Computed values

At the PBEsol level, LiBeBi in P63mc, hexagonal shows a bulk modulus of 51 GPa.
According to HSE06, CdCo3Ge2 in P6/mmm, hexagonal has a density of states within about 0.2 eV of the Fermi level of 0.258 states/eV per atom and a largest spin moment on one atom of 1.702 μB.